Crystal  Symmetry  System  Functional  Remark  Result
Zn-on-Al substitutional defect near the amorphous Al₂O₃/amorphous InGaZnO₄ heterointerface  -  d = 4.9 Å from interface 2 into a-Al₂O₃, local coordination 5 × O  hybrid DFT (HSE06)  one site in one model  net spin moment (charge state -1) 0.00 μB; length of the Zn atom's shortest bond, to O (charge state -1) 1.874 Å; intrinsic atomic orbital (IAO) charge of the Zn atom (charge state -1) 1.57 e
α-cristobalite SiO₂(101) with 4.9 single Si-OH groups per nm²  -  etch step (*O)SiF3 + HF(g) + NH3(g) → *OH + NH3(g) + SiF4(g) (HF breaking the last Si-O back bond, with NH3 as the proton's relay; once the site has reacted with 2 HF), surface unit cell of 1.63 nm²  r2SCAN+rVV10  this method missed its lab check on barriers; a higher saddle may lie on the way; a lower path may exist  activation barrier (from the adsorbed state) 0.96 eV; transition-state energy (relative to the separated reactants) -0.99 eV; reverse barrier (from an intermediate) 0.52 eV; overall barrier (largest rise from any state to a later one, desorption included) 1.79 eV
dangling O bond (O bonded to only one Si) near the amorphous SiO₂/single-layer MoS₂ interface  -  1.1 Å into the amorphous SiO2 from interface 2, total charge 0, reaction: O-H + H′2 → O-H′ + HH′  r2SCAN+rVV10 + harmonic transition-state theory  one path at one site in one model; only H's modes are counted; no tunnelling; the same calculation in HSE06 missed its lab check  kinetic isotope effect on the forward rate, hydrogen over deuterium (at 125 °C) 2.8; kinetic isotope effect on the forward rate, hydrogen over deuterium (at 400 °C) 2.4; kinetic isotope effect on the reverse rate, hydrogen over deuterium (at 125 °C) 2.8; kinetic isotope effect on the reverse rate, hydrogen over deuterium (at 400 °C) 2.4
diamond cubic silicon  Fd3̄m  interstitial N atom paired with an interstitial C atom, spin-polarized, total moment 1 μB at charge state 0 and 0 μB at charge state -1  HISS + one-dimensional multiphonon theory with HSE06 coupling  other routes probably dominate; such values missed their lab check badly, and real capture can be far faster  direct multiphonon capture cross-section at 300 K (electron capture at charge 0) 1.5e-15 cm²
reaction Ir(hfac)(CO)2* + O* → Ir(hfac)(CO)* + CO2* on Ir(211)  -  hfac: hexafluoroacetylacetonate  harmonic transition-state theory on optB88-vdW//rev-vdW-DF2  the same calculation in rev-vdW-DF2 missed its lab check on barriers; only an estimate, as no saddle converged  log10 of the forward rate constant in s⁻¹ (200 °C, per site at unit coverages) -6.5; log10 of the forward rate constant in s⁻¹ (300 °C, per site at unit coverages) -3.1; log10 of the forward rate constant in s⁻¹ (400 °C, per site at unit coverages) -0.7; log10 of the backward rate constant in s⁻¹ (300 °C, per site at unit coverages) 2.1
amorphous Si₄₄O₆₆ (SiOₓ, x = 1.5)  -  one He atom  PBE0-D3(BJ) on r2SCAN+rVV10 geometries  not checked against measurements; the glass is a bond-switching model  solution energy at the lowest site (from the free gas, negative if bound, median over 5 cells) -0.05 eV
amorphous Ga-Zn-O with Ga:Zn = 5:1  -  Ga atom (bonded to 4 O; 3.28 Å from the defect) at an O vacancy (charge 0; the missing O was bonded to 2 Ga and 1 Zn; nearest metals Ga at 1.2 Å, Ga at 1.6 Å, Zn at 2.5 Å, Ga at 3.1 Å and Ga at 3.3 Å)  DFT (r2SCAN)  such values missed their lab check; a learned potential made the glass  quadrupole coupling C_Q of ⁷¹Ga 17.0 MHz; field-gradient asymmetry η 0.20
Al  Fm-3m  Mg-O pair (Mg on Al's site and interstitial O), 108-site supercell, 3.34 Å apart, sharing 2 host neighbours, O beside 4 Al  RPBE on rescaled r2SCAN geometries  not checked against measurements; may not be converged with the k-mesh  binding energy (positive if they attract) -0.018 eV
non-crystalline In–Ga–Zn oxide with [In]:[Ga]:[Zn] = 1:4:1  -  Ga atom (bonded to 5 O; 3.75 Å from the defect) at interstitial H (charge +1; as a hydroxyl; nearest metals Ga at 2.3 Å, Zn at 2.3 Å, Ga at 2.4 Å, Ga at 2.5 Å and In at 2.8 Å)  DFT (r2SCAN)  not checked against measurements; a learned potential made the glass; without the cell's charged background, about 0.2 eV higher per unit of positive charge; with the core hole its sign may differ  initial-state Ga 1s binding-energy shift (relative to its element's mean in the defect-free film) -0.34 eV; initial-state Ga 1s binding-energy shift (relative to the same atom without the defect) 0.11 eV
dicobalt hexacarbonyl tert-butylacetylene adsorbed on bare In0.5Ga0.5As(110)  -  non-dissociative adsorption, θ = 0.51 nm⁻²  HSE06-D3//r2SCAN+rVV10  the same calculation in r2SCAN+rVV10 missed its lab check; the alloy is an ordered stand-in  adsorption energy (negative if bound) -0.98 eV
single V adatom on θ-TaN(0001), with a full layer of NH in the places of the next N  -  -  rev-vdW-DF2  an idealized termination  distance to the nearest N atom (at the easiest hop's saddle) 1.95 Å; height above the clean surface's outermost atom (at the easiest hop's saddle) 0.40 Å; Bader charge (at the easiest hop's saddle) 0.92 e; magnitude of its Hirshfeld spin moment (at the easiest hop's saddle) 2.88 μB
the gas-phase ligand exchange Cu(P(CH3)3)(acac) + Al(CH3)3 → Cu(P(CH3)3)(CH3) + Al(acac)(CH3)2  -  acac: acetylacetonate  PW6B95-D3(BJ)//ωB97X-D3(BJ)  not checked against measurements; a far lower saddle may exist  activation enthalpy at 298 K (from separated reactants, singlet path) -43.1 kJ/mol
the reaction Al(Me-amd)I2* → Al(Me-amd)I* + I* on Al/Cu-terminated θ-CuAl2(101)  -  Me-amd: N,N'-dimethylacetamidinate  RPBE//rev-vdW-DF2  this method puts whole depositions too far uphill  reaction energy (each species adsorbed separately) -0.27 eV
the reaction CH3C(CH)O* + O* → CH3C(C)O* + OH* on Pt(111)  -  -  rev-vdW-DF2  a lower path, on which other bonds change too, may exist  C-H distance in the transition state (breaking bond) 1.38 Å; H-O distance in the transition state (forming bond) 1.24 Å; magnitude of the transition state's imaginary frequency (rigid slab) 1469 cm-1; net Bader charge on the adsorbate in the transition state -0.74 e; zero-point correction to the forward barrier -0.16 eV
Ta_5/ZrN(100) (clean surface)  -  putative global minimum, unreacted with the surface  RPBE  the same calculation in r2SCAN+rVV10 missed its lab check; the program warned about an electronic state  binding energy per atom against isolated adatoms (positive if bound) 1.79 eV; energy to detach one atom as an isolated adatom 1.97 eV; energy per atom relative to the bulk metal 1.70 eV; binding energy per atom against free atoms (positive if bound) 5.77 eV; energy to split into adsorbed clusters of 3 and 2 atoms 3.12 eV
the aqueous cleavage of the Ge-O bond of GeF3-OSi(OH)3 (a cluster model of a silicate of Ge) by acid hydrolysis with H3O⁺  -  3 further explicit waters, etchant at 1 mol/L, associative path  ωB97M-V/SMD//B3LYP-D4  this method missed its lab check  electronic energy of the reactant complex relative to the separated reactants -41.0 kJ/mol; electronic energy of the first transition state relative to the separated reactants (Ge-O forms and H transfer) -33.8 kJ/mol; electronic energy of the first intermediate relative to the separated reactants (adduct) -73.1 kJ/mol; electronic energy of the second transition state relative to the separated reactants (Ge-O forms) -60.3 kJ/mol; electronic energy of the second intermediate relative to the separated reactants (adduct) -96.3 kJ/mol; electronic energy of the third transition state relative to the separated reactants (H transfer) -79.8 kJ/mol
GaAlSb2  P-4m2  Ge on Al's site, an ordered alloy  r2SCAN+rVV10 with HSE06 band edges + a hydrogenic model with r2SCAN's band mass  spin-orbit coupling matters here, and is left out; not converged with the cell's size; this method missed its lab check  transition level above valence band (+1/0) 1.08 eV; transition level below conduction band (+1/0) 0.01 eV
cubic Mo (molybdenum)  Im3̄m  Cu-F complex (substitutional Cu and off-center substitutional F on two Mo sites), cell with 108 lattice sites, actual separation 3.72 Å, nominal site separation 4.46 Å, 3 bridging host atoms, F 5-fold coordinated to Mo  DFT (r2SCAN)  -  change in the relaxation volume on pairing 0.1 Å³; largest displacement of a host atom 0.10 Å; Bader charge of Cu -0.38 e; shortest Cu-Mo distance 2.74 Å; displacement of Cu off the lattice site 0.02 Å; Bader charge of F -0.79 e
V_O near the a-HfO₂/a-Al₂O₃ interface  -  1.9 Å from interface 1 on the amorphous Al₂O₃ side  DFT (r2SCAN)  one site in one model; a metastable level in HSE06; the same calculation in HSE06 missed its lab check  transition level above valence band of amorphous HfO2 (+1/0) 2.80 eV
monoclinic hafnium dioxide  P2₁/c  N incorporated on the O sublattice paired with In incorporated on the Hf sublattice, charge -1, spin 1/2, on the O site with 3 Hf at a mean 2.08 Å, about C1 symmetry, nucleus: In with 1 N at 2.11 Å and 5 O at 2.11 to 2.26 Å, part of the defect, 2.11 Å from the atom with the most spin  DD-PBE0 on HSE06 geometries  this charge is never the stable one  quadrupole coupling eQVzz/h of ¹¹⁵In -183 MHz; net spin on the atom (in its Voronoi cell) -0.001 electrons
gaseous NbF2I3  -  -  ωB97X-D3(BJ)  -  dipole moment 0.00 D
α-quartz germanium oxide  -  Rh incorporated on the Ge sublattice  r2SCAN with HSE06 band edges  less sure for a partly filled d or f shell; a charge may not be stable; an unsure finite-size correction; the host's gap may be too narrow  transition level above valence band (-1/-3) 5.45 eV; transition level below conduction band (-1/-3) 0.04 eV
Y at an Zr site in a-Ni₅₀Zr₅₀  -  averaged over the different sites  DFT (r2SCAN)  not checked against measurements; a learned potential made the glass; only 2 sites gave a value  substitution energy (against bulk Y and bulk Zr) 0.47 eV
amorphous In-Ga-Zn oxide (In:Ga:Zn = 4:1:1)  -  Ga atom (bonded to 5 O; 3.98 Å from the defect) at an O vacancy (charge 0; the missing O was bonded to 2 In and 1 Ga; nearest metals Ga at 1.6 Å, In at 1.8 Å, In at 2.5 Å, In at 3.3 Å and In at 3.5 Å)  DFT (r2SCAN)  such values missed their lab check; a learned potential made the glass  quadrupole coupling C_Q of ⁷¹Ga -12.1 MHz; field-gradient asymmetry η 0.89